We ran r²SCAN on a (112̄1)-oriented surface of Ti₃Mn₂Rh in P3̄m1 and found that its work function φ is 3.77 eV.

We ran r²SCAN on a (101)-oriented surface of La₂Pd₂Al in C2/c and found that its work function φ is 3.18 eV.